First-principles data

[DFT (LDA)] In2ZnZrN4 (indium zinc zirconium nitride) in Pm, monoclinic: harmonic average of the effective mass of holes over crystal directions = 0.394 m0
[r²SCAN+D3(BJ)] GeSe2O8 in C2/m, monoclinic (remark: doubtful): harmonic average of the effective mass of holes over crystal directions = 3.550 m0